Simulation summary

formula, symmetry, case, method, result
trigonal SnSi2CGe2, "P3m1, no. 156", -, DFT-LDA, volume per atom 18.9 Å³ per atom
Si, -, "(111) slab, 15.7 Å film, hydrogen-capped", DFT-LDA, excess energy per unit surface area vs. the bulk and free H2 molecules 0.053 J/m2